Computed values

According to HSE06, In3Ga2PAs4 (Imm2) has an energy of formation of -0.4 eV/atom.
According to r²SCAN+SOC, HfZr3P2 (I4mm) has a volume of 18 Å³/atom.
At the r2SCAN level, BaCaSbBr (R-3m) shows a lowest optical phonon at the zone centre (negative if imaginary) of 44.01 cm⁻¹, a mean lattice thermal conductivity at 300 K of 1.404 W/(m K), a lattice thermal conductivity across the c axis at 300 K of 1.400 W/(m K), a lattice thermal conductivity along the c axis at 300 K of 1.413 W/(m K) and a mean lattice thermal conductivity at 300 K with a single isotope of each element of 1.409 W/(m K).
At the PBEsol level, TaWGe2 (Pm) shows a lowest optical phonon at the zone centre (negative if imaginary) of 49.48 cm⁻¹.
At the TPSS level, TiIr2In (P4/mmm) shows a density of states within about 0.2 eV of the Fermi level of 0.515 states/eV per atom and a mean Fermi velocity of 3.918 10⁵ m/s.
At the PBEsol level, Pb2HfOS3 (Immm) shows a hole mass (harmonic mean over directions) of 0.264 m_e.
At the HSE06+D3(BJ) level, Hg3Sb2AsP3 (P31m) (remark: doubtful: it includes the strain energy of another functional's geometry) shows an energy of mixing from HgAsP and HgSbP in the P3m1 structure of 4.097 meV/atom.
According to PBEsol, YLuPAsO8 (I-4m2) has a static permittivity of 10.
According to MACE-MPA-0 (machine-learned potential), MgCd3SeS3 (Amm2) has an elastic Debye temperature of 208.3 K.
At the rev-vdW-DF2 level, Ga4AlAs3Sb2 (R3m) (+2.4% biaxial strain in the (10-10) plane, other dimensions held) shows a theoretical band gap of 0.0 eV.
According to HSE06, In3GaTeSe2S (Pm) has a theoretical band gap of 1.6 eV.
At the rVV10 level, Si4GeSn3 (Pmm2) (+1.6% biaxial strain in the (010) plane, other dimensions held) shows a theoretical band gap of 0.0 eV.
According to ωB97X, NaMgBN2 (I-4m2) (uniaxial strain ∥ [001]: -2.25%, transverse dimensions constant) has a theoretical band gap of 7.4 eV.
At the PBEsol level, Ta3Cd (Cmmm) shows a bulk modulus of 168 GPa.
According to PBEsol, Ti3NbC2N2 (P4mm) (remark: doubtful) has a phonon-limited resistivity at 300 K of 22 μΩ cm.
At the PBEsol level, TlRhF6 (R-3) shows an elastic constant C33 of 71.67 GPa, an elastic constant C44 of 36.70 GPa, a Poisson's ratio (Hill average) of 0.267, a longitudinal speed of sound in a polycrystal of 3.102 km/s, a transverse speed of sound in a polycrystal of 1.749 km/s and an elastic Debye temperature of 241.9 K.